Computed values

Within HSE06, an Al-site vacancy next to H in an interstitial position in θ-Al2O3 (C2/m) (charge +1, spin 3/2, on the Al site with 4 O at a mean 1.77 Å, about Cs symmetry, nucleus: O with 2 Al at 1.91 Å, with the most spin) is found to have a net p spin on the atom (in its PAW sphere) of 0.720 electrons.